Within DD-PBE0, H at an interstitial site in amorphous In-Ga-Zn oxide (In:Ga:Zn = 1:3:6 at. ratio) (number of atoms: 154, sample index: 5) (remark: a learned potential made the glass; the activation energy is too high, to judge by measurements; the highest saddle's energy is only estimated) is found to have a long-range migration barrier from the lowest-energy site, charge state +1 of 1.37 eV.